Simulation summary

r2SCAN gives a neutral tantalum monovacancy (v_{Ta}) (site 2 of 4) in Ta₄V₂C₃ (No. 156) (simulation box of 36 atoms) a density of states within about 0.4 eV of the Fermi energy of 0.469 states/eV per atom.
PBEsol gives HfTiCo₂Cu₂Al₂ (No. 115) a density of states within about 0.4 eV of the Fermi energy of 0.709 states/eV per atom.
PBEsol gives a neutral gold-on-tin antisite defect (AuSn) (site 1 of 3) in Au₄Ga₃Sn₃ (No. 156) (simulation box of 40 atoms) a density of states within about 0.4 eV of the Fermi energy of 0.366 states/eV per atom.
r2SCAN+rVV10 predicts that tin-site zirconium (ZrSn) in NiAs-type AuSn (1 in every 16 substituted) has a density of states within about 0.4 eV of the Fermi energy of 0.392 states/eV per atom.
HSE06 gives nickel-site platinum (PtNi) in ScTiNi₂ (No. 123) (Pt doping level: 25%) a density of states within about 0.4 eV of the Fermi energy of 0.537 states/eV per atom.
r2SCAN+SOC gives ruthenium-site iridium (IrRu) in W₂RuNi (No. 123) (1 in every 8 substituted) a density of states within about 0.4 eV of the Fermi energy of 0.546 states/eV per atom.
r2SCAN+D3(BJ) gives strontium-site calcium (Ca_{Sr}) in alpha-Sr₂VO₄ (No. 139) (1 in every 10 substituted) a density of states within about 0.4 eV of the Fermi energy of 0.253 states/eV per atom, an electron spin polarization in an energy window around E_F of 94.47 %, a net spin magnetisation per cell of 4.997 μB and a maximum site-projected spin moment of 0.993 μB.
HSEsol predicts that TiAg₈ (No. 139) (remark: doubtful: the run may have ended in a false, metastable or unconverged electronic or spin state) has a density of states within about 0.4 eV of the Fermi energy of 0.347 states/eV per atom, an electron spin polarization in an energy window around E_F of 12.21 % and a maximum site-projected spin moment of 1.441 μB.
HSE06 predicts that a neutral iron monovacancy (VFe) in Ba₃NbFe₂O₉ (No. 164) (simulation box of 30 atoms) (remark: doubtful: the average over energy may be far from the value at the Fermi level itself, and can even change the other way) has a density of states within about 0.4 eV of the Fermi energy of 0.093 states/eV per atom and an electron spin polarization in an energy window around E_F of 64.77 %.
HSE06 predicts that CrMn3Te8 (R-3m) has a density of states within about 0.4 eV of the Fermi energy of 0.322 states/eV per atom, an electron spin polarization in an energy window around E_F of 48.45 % and a maximum site-projected spin moment of 4.008 μB.
optPBE-vdW gives Ti₂In₅ (No. 127) a density of states within about 0.4 eV of the Fermi energy of 0.720 states/eV per atom.
MS2 predicts that HfSnS2Te2 (Imma) has a density of states within about 0.4 eV of the Fermi energy of 0.258 states/eV per atom.